The (11-20) surface of La2Ni2GeSi (space group P-6m2) (4.1 Å film) was studied in PBEsol, where its E_surf equals 1.4 J/m^2.
Within PBEsol, the (110) face of Ba₅AuAg₄ (space group P4/mmm) (11.3-Å-thick slab) is found to have an E_surf of 0.5 J/m^2.
Within HSE06, the (100) face of MgLaPd₂Zn (space group I4̄m2) (4.0-Å-thick slab) (remark: doubtful: it includes the strain energy of another functional's geometry) is found to have an E_surf of 1.0 J/m^2.
The (112̄0) face of La₂NiCuO₆ (space group R3̄) (5.4-Å-thick slab) was studied in r2SCAN, where its E_surf equals 1.1 J/m^2.